First-principles data

## β-Si3N4(0001) with 6.0 NH2/nm² and 6.0 NH/nm², band of the symmetric N-H stretch of hydrogen-bonded NH2 bonded to Si (the lower in wavenumber of 2 such; 2 modes per cell) at the reacting site after the step N-MoF5* + NH3 → N-MoF4(NH2)* + HF (earlier: MoF6 binds at N-H and loses F as HF; one surface proton had also moved), lateral cell size 1.5 nm²
rev-vdW-DF2 results
remark: not checked against measurements; the product may have lower forms
surface-normal component of the infrared intensity per cell: 13 km/mol

## 4H-SiC (P63mc), F on C's site next to a vacancy of Si, on the hexagonal site of C and the quasi-cubic site of Si, net spin 0 μB at charge -1 and 1 μB at charge -2, in a metastable form at charge -2
DD-r²SCAN results
remark: a lower electronic state was found; such values missed their lab check
Eem^vert (e⁻ capture, initial q = -1): 0.15 eV
Franck-Condon photoionization energy for electron release from charge -2: 1.43 eV
vertical photoluminescence energy for hole capture at charge -2: 2.07 eV
vertical optical transition energy for hole ionization at q = -1: 3.35 eV

## amorphous InGaZnO4, Zn atom (neighbours O at 1.88, 1.91, 1.98 and 2.22 Å; nearest metal Zn at 2.93 Å; 3.91 Å from the defect) at interstitial H (charge +1; as a hydroxyl; nearest metals Zn at 2.5 Å, Ga at 2.5 Å, In at 2.6 Å, Zn at 2.6 Å and In at 2.9 Å)
HSE06 on r²SCAN geometries results
remark: such values missed their lab check; a learned potential made the glass; includes a lasting rearrangement of the glass
QCC C_Q for Zn-67: 35.8 MHz
asymmetry parameter η of the electric field gradient tensor: 0.51

## an extra Cl atom in amorphous WN, in one cell, at the most stable site, with nearby atoms W 2.43, W 2.58, N 2.79 Å away, without zero-point energy
r²SCAN results
remark: not checked against measurements; a most stable site has a host atom moved to another place, and a lower one may have been missed; a learned potential made the glass
solution energy Es per dissolved atom at the energetically preferred site, from Cl2 gas: -0.49 eV

## gaseous CuC5F3H9O5P, the monomer of Cu4(C3H9O3P)4(O2CCF3)4 (C3H9O3P has SMILES COP(OC)OC), from the crystal with space group P-1, 2 formula units per primitive cell, an ordered model of a disordered crystal
rev-vdW-DF2 results
dipole moment μ: 9.30 D
lowest normal-mode frequency (harmonic): 10 cm^-1

## amorphous SiO2 surface with an OH density of 4.1 nm⁻², reaction O-H* + Ru(acac)2(CO)2 → O-Ru(acac)(CO)2* + Hacac (Ru(acac)2(CO)2 = bis(acetylacetonato)dicarbonylruthenium) at a full inhibitor layer of (dimethylamino)trimethylsilane (bound by SiMe3(NMe2) + H* → SiC3H9* + C2H7N; 2.8 per nm²), less one molecule per cell,, lateral cell area: 1.45 nm²
optB88-vdW//r²SCAN+rVV10 results
remark: not checked against measurements; one patch of a glass that a learned potential made; the slab has a lower form
ΔEr for forming the adsorbed products from the non-interacting reactants: -0.31 eV
overall energy change of reaction from isolated reactants to isolated products: 0.70 eV

## gaseous InHI, name: hydridoiodoindium
B2GP-PLYP-D3(BJ)//ωB97X-D3(BJ) results
remark: not checked against measurements
IE_v: 7.89 eV
adiabatic ionization energy (AIE): 7.02 eV
EA_adiab: 2.29 eV

## chlorinated monoclinic HfO2(-111), with 2.3 terminal Cl and 6.9 bridging Cl per nm², one impact of a neutral 25 eV Ar atom, incident along the normal, aimed at a point 0.1 Å from the highest atom, which is Cl, on a line that passes 0.07 Å from Cl 2.1 Å above the top and 0.70 Å from Hf 0.2 Å below the top, slab at 0 K
RPBE on r²SCAN geometries results
remark: not checked against measurements; one trajectory, not a mean
net energy change of the relaxed slab plus any departed species at rest, relative to the pristine slab and the free projectile: 1.40 eV

## gallium phosphide (GaP) (F-43m, cubic), S substituting for P at the (110) antiphase boundary, after lateral translation from the ideal structure, q = +1, ΔE = E(defect at fault) − E(defect in bulk)
HSE06 on r²SCAN geometries (VASP) results
remark: not checked against measurements
site energy ΔE with a coordination shell of 1 P and 3 Ga, 1.0 Å from the central plane of the planar defect: 0.554 eV
segregation energy at a site with 4 gallium neighbours, 2.9 Å from the fault centre: -0.059 eV

## germanium (Ge) (Fd-3m, cubic), interstitial palladium at an extrinsic stacking fault (ESF) on the (111) plane, charge state 0, relative to its most stable bulk site
PBEsol on rescaled r²SCAN geometries (VASP) results
remark: not checked against measurements
segregation energy at a site with 6 germanium neighbours, 1.8 Å from the fault centre: -0.071 eV
segregation energy at a site with 6 germanium neighbours, 4.7 Å from the fault centre: -0.072 eV

## trimolybdenum silicide (Mo3Si) (Pm-3n, cubic), migration of the oxygen interstitial, highest saddle point along the three-dimensional migration path, O adjacent to 4 Mo and 1 Si
r²SCAN results
remark: rough, from a coarse k-mesh
Ω_rel: 11.0 Å³

## the aqueous cleavage of the Si-P bond of SiH2(OH)-PH2 (a cluster model of phosphorus-doped silicon) by HF, 3 further explicit waters, etchant at 1 mol/L, an alternative to the lowest path found, associative path
DLPNO-CCSD(T)/CBS//B3LYP-D4 plus ωB97M-V/SMD solvation results
remark: this method missed its lab check
Gibbs free energy barrier at 25 °C (largest rise from the reactants or any preceding minimum): 68.4 kJ/mol